Q: What does HSE06 give for a neutral vacancy on the Br sublattice in La5Sn3Br (space group P63/mcm) (periodic cell with 36 atoms)?
A: The electronic density of states near the Fermi level (within about 0.4 eV) is 0.686 states/eV per atom.

Q: What does r²SCAN give for Ge substituting for Sb in Y3Sb2S (space group P-3m1) (1 in 8)?
A: The electronic density of states near the Fermi level (within about 0.4 eV) is 0.248 states/eV per atom.

Q: What does HSE06 give for a neutral vacancy on the Co sublattice in LuCo3B2 (space group P6/mmm) (periodic cell with 36 atoms)?
A: The electronic density of states near the Fermi level (within about 0.4 eV) is 0.293 states/eV per atom.

Q: What does r2SCAN+SOC give for neutral Bi on the Sn site in LaSnBi2 (space group P4/mmm) (periodic cell with 32 atoms)?
A: The electronic density of states near the Fermi level (within about 0.4 eV) is 0.620 states/eV per atom.

Q: What does LDA give for In incorporated on the Ir sublattice (site 3 of 3) in WIr2Co (space group Amm2) (1 of 16 replaced)?
A: The electronic density of states near the Fermi level (within about 0.4 eV) is 0.746 states/eV per atom, the DOS spin polarization near EF is 0.14 % and the highest spin moment of any atom is 0.547 μB.

Task: estimate the HSE06 result for Pd substituting for Ru (8-fold site) in WRu5Si4 (space group P4/mmm) (20% Pd) (remark: doubtful).
Answer: electronic density of states near the Fermi level (within about 0.4 eV) 0.277 states/eV per atom

Q: What does HSE06 give for Br incorporated on the Se sublattice (next to 3 Ta) in a sheet of VTaCSe2 (12.5% Br-doped)?
A: The electronic density of states near the Fermi level (within about 0.4 eV) is 0.218 states/eV per atom.

Task: estimate the MS0 result for ScIrBi (space group F-43m).
Answer: electronic density of states near the Fermi level (within about 0.4 eV) 0.767 states/eV per atom

Task: estimate the HSE06 result for a neutral In vacancy in Ca3InO (space group Pm-3m) (35-atom cell).
Answer: electronic density of states near the Fermi level (within about 0.4 eV) 0.366 states/eV per atom

Task: estimate the LDA result for a neutral O interstitial in Sc2Pt3Al (space group R-3m) (24-atom cell).
Answer: electronic density of states near the Fermi level (within about 0.4 eV) 0.519 states/eV per atom

Q: What does r2SCAN+D3(BJ)+SOC give for neutral Sb on the Y site (next to 3 Sb and 3 Te) in Y8Sb3PTe4 (space group R-3m) (periodic cell with 32 atoms)?
A: The electronic density of states near the Fermi level (within about 0.4 eV) is 0.394 states/eV per atom.

Task: estimate the HSE06 result for a neutral vacancy on the W sublattice (site 1 of 2) in TaW3Mo4 (space group Pmmm) (periodic cell with 32 atoms).
Answer: electronic density of states near the Fermi level (within about 0.4 eV) 0.453 states/eV per atom

Task: estimate the r2SCAN+D3(BJ)-ATM result for Te incorporated on the S sublattice (site 6 of 7) in TiMo3S7Se (space group Pm) (1 of 28 replaced).
Answer: electronic density of states near the Fermi level (within about 0.4 eV) 0.298 states/eV per atom

Task: estimate the rMGGAC result for NbVIr6 (space group P-6m2).
Answer: electronic density of states near the Fermi level (within about 0.4 eV) 0.436 states/eV per atom

Q: What does HSE06 give for Cu incorporated on the Pd sublattice (site 3 of 3) in Sr2Pd4Ge3Si (space group P-4m2) (1 of 16 replaced)?
A: The electronic density of states near the Fermi level (within about 0.4 eV) is 0.377 states/eV per atom.

Task: estimate the PBEsol result for W2IrPt (space group P4/mmm).
Answer: electronic density of states near the Fermi level (within about 0.4 eV) 0.655 states/eV per atom

Q: What does PBEsol give for a neutral vacancy on the Pt sublattice in Hf3Pt2NiAl3 (space group P31m) (periodic cell with 27 atoms)?
A: The electronic density of states near the Fermi level (within about 0.4 eV) is 0.413 states/eV per atom.

Task: estimate the optB88-vdW result for W3Ag (space group Pm-3m).
Answer: electronic density of states near the Fermi level (within about 0.4 eV) 0.585 states/eV per atom

Q: What does WC give for Au incorporated on the Pd sublattice in RhPdGa (space group I4mm) (1 of 9 replaced)?
A: The electronic density of states near the Fermi level (within about 0.4 eV) is 0.651 states/eV per atom.

Q: What does r²SCAN give for a neutral vacancy on the Rh sublattice in RhPd3 (space group Pm-3m) (periodic cell with 32 atoms)?
A: The electronic density of states near the Fermi level (within about 0.4 eV) is 1.661 states/eV per atom.

Q: What does r2SCAN+SOC give for As substituting for P in V3P (space group Pm-3n) (1 in 8)?
A: The electronic density of states near the Fermi level (within about 0.4 eV) is 0.725 states/eV per atom.

Task: estimate the r²SCAN result for RhCo8 (space group I4/mmm).
Answer: electronic density of states near the Fermi level (within about 0.4 eV) 0.801 states/eV per atom, DOS spin polarization near EF -66.83 % and highest spin moment of any atom 1.911 μB

Task: estimate the r2SCAN-L result for Y incorporated on the Ta sublattice in AlB2-type tantalum diboride (12.5% Y-doped).
Answer: electronic density of states near the Fermi level (within about 0.4 eV) 0.308 states/eV per atom

Q: What does PBEsol give for neutral Co on the Nb site (site 2 of 2) in TiTaNb2Co12 (space group R3m) (periodic cell with 48 atoms)?
A: The electronic density of states near the Fermi level (within about 0.4 eV) is 1.238 states/eV per atom, the DOS spin polarization near EF is -2.95 %, the net spin magnetic moment per cell is 6.863 μB and the highest spin moment of any atom is 1.776 μB.